{"formula": "amorphous HfO2 surface with an OH density of 6.7 nm⁻²", "case": "reaction O-[C8H11O2Si]* + HfCp(NMe2)3 → O-Hf(C5H5)(NMe2)2* + [C8H11O2Si]NMe2* (HfCp(NMe2)3 = (cyclopentadienyl)tris(dimethylamido)hafnium) at a full inhibitor layer of trimethoxy(phenyl)silane (bound by SiPh(OMe)3 + H* → SiC8H11O2* + CH4O; 2.5 per nm²), less one molecule per cell,, A = 1.19 nm² per cell", "xc": "r2SCAN+rVV10", "remark": "an unconfirmed saddle; one patch of a glass that a learned potential made; other bonds change too; the reference layer relaxed to a lower form", "Bader partial charge on the reacting O atom in the transition-state structure [e]": -1.33, "Bader partial charge on the reacting Si atom in the transition-state structure [e]": 3.15, "Bader partial charge on the reacting Hf atom in the transition-state structure [e]": 2.44, "Bader partial charge on the reacting N atom in the transition-state structure [e]": -1.46}
{"formula": "amorphous SiO2 with 4.1 OH per nm²", "case": "reaction O-[C10H23Si]* + MoCl5 → O-MoCl4* + [C10H23Si]Cl at a full inhibitor layer of (dimethylamino)dimethyl(octyl)silane (bound by SiMe2(nOct)(NMe2) + H* → SiC10H23* + C2H7N; 2.8 per nm²), 1.45 nm² cell", "xc": "r2SCAN+rVV10", "remark": "one patch of a glass that a learned potential made; the slab has a lower form", "Bader partial charge on the reacting O atom in the transition-state structure [e]": -1.54, "Bader partial charge on the reacting Si atom in the transition-state structure [e]": 2.88, "Bader partial charge on the reacting Mo atom in the transition-state structure [e]": 2.16, "Bader partial charge on the reacting Cl atom in the transition-state structure [e]": -0.58}